Computed values

[r²SCAN] NiSi (Pnma), pair of off-center substitutional O atoms on Ni sites, MnP structure type, 96-site cell, separated by 2.31 Å (2.65 Å between the unrelaxed lattice sites), 1 common host neighbour(s), both O with 3 Si neighbours: off-center displacement of O (lower of 2 different values) = 1.15 Å, O displacement from the ideal lattice site (larger of 2 distinct values) = 1.18 Å